First-principles data

Crystal  Method  Remark  Result
the reaction Al(N(CH3)2)(CH3)2* → Al(CH3)2* + N(CH3)2* on Al-terminated γ-TiAl(110)  optB88-vdW//rev-vdW-DF2  this method puts whole depositions too far uphill  Δ_rE for separately adsorbed species 0.39 eV
Ti in place of one Nb atom 4.1 Å below the Si-terminated NbSi2(10-12) surface  r2SCAN+rVV10 on rescaled rev-vdW-DF2 geometries  the same calculation in rev-vdW-DF2 missed its lab check on pure metals  formation energy of substitutional Ti on the Nb site (referenced to the elemental solids) 0.11 eV